Computed values

* CH3N(CH3)CH2C(CH3)O adsorbed on η2-CuAl(001) terminated by Al and Cu (axes b < c < a): rev-vdW-DF2 (remark: this method missed its lab check on binding energies) ΔG_ads (harmonic approximation, 200 °C, 10 Pa) -1.18 eV, ΔG_ads (harmonic approximation, 300 °C, 10 Pa) -0.85 eV, ΔG_ads (harmonic approximation, 400 °C, 10 Pa) -0.52 eV